First-principles data

- Ca$_{3}$YLu$_{2}$Ir$_{6}$ [Cmmm]: HSE bulk elastic modulus 112 GPa
- Ni4Ag [R-3m]: PET-OMat-S (machine-learned potential) bulk elastic modulus 169 GPa
- Mo$_{2}$TiS$_{5}$Se [Cm]: rVV10 bulk elastic modulus 47 GPa
- BaPtH4 [Immm]: GGA-PBEsol bulk elastic modulus 38 GPa